Simulation summary

Mg4Pd5Au (P4/mmm), (110) surface, 9.1 Å film | HSE06 | computed band gap 0.00 eV